DFT results

1. the reaction WOCl4(g) + 4/3 NH3(g) → W(s) + 2/3 N2(g) + 1/2 O2(g) + 4 HCl(g): ωB97M(2) with measured sublimation enthalpies (remark: the same calculation in ωB97M-V missed its lab check) heat of reaction at 298 K (ΔH) 4.13 eV
2. reaction Ni(acac)2(g) + Si2H6(g) → Ni(s) + 2 SiH3OC(CH3)(CHC(CH3)(O))(g), acac: acetylacetonate: ωB97M(2) with measured sublimation enthalpies (remark: the same calculation in ωB97M-V missed its lab check) heat of reaction at 298 K (ΔH) -0.63 eV